1. NbRu3Al2 (P-3m1), (10-10) surface, 3.8 Å film: PBE WF 4.55 eV
2. rutile-type manganese difluoride, (001) surface, 8.3-Å-thick slab: WC (remark: not the ground state) magnetization M 1.67 Bohr magnetons per atom
3. zinc silicon nitride (P3m1): PET-MAD-S 1.6 (machine-learned potential) E_form -0.68 eV per atom
4. wurtzite lithium bromide (P6_3mc), (10-10) surface, 3.6-Å-thick slab: PBEsol E_surf 0.15 J/m²
5. cadmium(II) oxide (Fm-3m), (110) surface, 20.3-Å-thick slab: LDA (VWN) computed electronic band gap 0.00 eV [experiment: bulk CdO (Fm-3m): optical gap 2.5 eV (direct)]
6. InGa5As6 (P31m), (10-10) surface, 18.2 Å film: PBEsol E_surf 0.57 J/m²
7. ZrSn2S3Se3 (Cm), two-dimensional (2D) nanosheet, 1 layer thick: r2SCAN+D3(BJ) E_form -0.79 eV per atom
8. MgZnO2 (P3m1), (11-20) surface, 9.9-Å-thick slab: PBE+D3 E_vac − E_VBM 5.49 eV
9. TaWMo2Ge4Si4 (Imm2): PW91 (remark: doubtful: it includes the strain energy of another functional's geometry) E_mix (ref. WMoGe2Si2 and TaMoGe2Si2, both Amm2) 4.415 meV/atom
10. Cr2SbTe (P-6m2), (11-20) surface, 6.0-Å-thick slab: r2SCAN WF 4.49 eV
11. Zn4GeSiO8 (I-4), neutral Cu interstitial, 28-atom cell, from the pure elements: LAK (remark: doubtful: it includes the strain energy of another functional's geometry) E_form 4.41 eV
12. NbWTe4 (Cm): rev-vdW-DF2 computed electronic band gap 0.00 eV
13. In2PSb (R3m), (11-20) surface, 4.4-Å-thick slab: PBE electron affinity 3.56 eV
14. TiAlAs (Fdd2): PW91 DOS within ~0.2 eV of E_F 0.358 states/eV per atom
15. rock-salt indium(III) nitride, O_N defect, 25% O doping: PBE a-axis lattice constant 4.779 Å, average distance from the dopant site to its 6 nearest neighbors 2.389 Å, ΔV_atom/V_atom 4.549 %
16. WMo7N8 (Pmm2), neutral Va_Mo defect (site 5 of 5), 32-atom supercell, referenced to the pure elements: r2SCAN E_form -0.14 eV